DFT results

transition-state theory on optB88-vdW//r2SCAN+rVV10 (no better than guessing on published processes) predicts that the initial uptake of (1,3-cyclohexadiene)(p-cymene)ruthenium with no inhibitor on TiN(111) with a monolayer of O occupying the next N sites and an H:O ratio of 1:3 in that layer, versus amorphous SiO$_{2}$ with 4.1 OH per nm² (precursor supplied at 10 Pa) (remark: r2SCAN+rVV10 missed its lab check on sticking probabilities; first steps on ideal surfaces, not a film's selectivity; one patch of a glass that a learned potential made; the limits are for a further step that takes 1 s or no time; the slab has a lower form; this approach missed its lab check on selectivity; uptake on SiO2 may be too low) has a lower bound of log10 of the oxidized-TiN-to-SiO$_{2}$ uptake-rate ratio at 150 °C of -7.3, a lower bound of log10 of the oxidized-TiN-to-SiO$_{2}$ uptake-rate ratio at 250 °C of -8.2, a lower bound of log10 of the oxidized-TiN-to-SiO$_{2}$ uptake-rate ratio at 350 °C of -7.2, an upper bound of the log10 uptake-rate ratio of oxidised TiN to SiO$_{2}$ at 150 °C of 4.1, an upper bound of the log10 uptake-rate ratio of oxidised TiN to SiO$_{2}$ at 250 °C of 5.5 and an upper bound of the log10 uptake-rate ratio of oxidised TiN to SiO$_{2}$ at 350 °C of 6.4.